DFT results

Calculations on a V_N center in h-BN (overall spin moment 1 μB when the defect charge is 0, 0 μB when it is -1) with DFT-r2SCAN (remark: this method missed its lab check) yield an E(0/1-) - E_VBM of 3.76 eV and an E_CBM - E(0/1-) of 1.03 eV.

Calculations on the reaction Al(Me-amd)(CH3)* → Al(CH3)* + Me-amd* on Al-terminated Ni2Al3(10-11) (Me-amd: N,N'-dimethylacetamidinate) with optB88-vdW//rev-vdW-DF2 (remark: this method puts whole depositions too far uphill) yield a reaction energy at infinite separation of the adsorbed species of 0.08 eV.

Calculations on N on S's site next to Ta on W's site in 2H-WS2 (space group P63/mmc) (2H polytype, at the measured lattice, charge -1, Cs symmetry, local vibrational mode: the 2nd highest of 4, mainly a stretch of Ta-N) with DFT-r2SCAN yield a harmonic vibrational wavenumber of 609 cm⁻¹ and a localised-mode wavenumber in the harmonic approximation for ¹⁵N rather than ¹⁴N on the defect's N site of 589 cm⁻¹.

With rev-vdW-DF2, we obtain for C2H5 adsorbed on Mo(110) precovered with 1.1 PhMe per nm² (1.75 nm² cell) a Bader charge on the adsorbate (net) of -0.53 e, a work function change upon adsorption, ΔΦ of -0.24 eV and a largest harmonic frequency of the adsorbed species of 3018 cm⁻¹.